Simulation summary

1. Sc3NiSi3 (space group C2/m): r²SCAN volume per atom 16.7 Å^3/atom
2. Co2P-type MnFeP, double counting: fixed, bands: r2scan, kelvin: 600: r2SCAN+DMFT at 600 K with a fixed double counting, paramagnetic DMFT bandgap E_g in the PM phase 0.0 eV, long-time local moment from DMFT 2.49 μB, highest DMFT-calculated instantaneous local moment along the quantization axis 2.95 μB
3. Ruddlesden-Popper Sr3Fe2O6: HSE Heyd–Scuseria–Ernzerhof (HSE06) bulk modulus B 120 GPa, HSE06 shear modulus G 59 GPa, HSE06 Young's modulus 153 GPa
4. Ruddlesden–Popper antiperovskite Li7O2Br3: r²SCAN bulk modulus K 39 GPa
5. ScPd2B (space group P6222), (11-21) surface: r²SCAN E_surf 1.83 J/m^2
6. RuIn3 (space group P42/mnm): r²SCAN density 8.22 g/cm³, E_hull (compound itself excluded from the hull) -242 meV per atom, atomisation energy per atom 3.61 eV per atom
7. Ba3MoO6 (space group P21/c): HSE calculated lowest direct bandgap 3.65 eV
8. BaAl4Se7 (space group Pc): r²SCAN density 4.12 g/cm³, E_hull (compound itself excluded from the hull) 16 meV per atom, atomisation energy per atom 4.14 eV per atom